Simulation summary

Formula & Symmetry & System & Method & Result \\
\hline
TaSi5C6 & P3m1 & Ga substituting for Si (site 4 of 5), 1 in 20 & SevenNet-l3i5 (machine-learned potential) & substitutional energy 1.63 eV \\
orthorhombic lanthanum dititanate & #36 & substitutional nitrogen on the oxygen site (site 2 of 7), 3.57% N doping & PBEsol & net μ$_{spin}$ per cell 1 Bohr magnetons; highest spin magnetic moment among all atomic sites 0.505 Bohr magnetons \\
GaAlP2 & P3m1 & (11-20) surface, 3.9 Å film & PBEsol & ionization potential (IP) 5.78 eV \\
Mo$_3$Se$_2$S$_4$ & - & 2D sheet & PET-OMat-S (machine-learned potential) & ΔE$_f$ -0.83 eV atom⁻¹ \\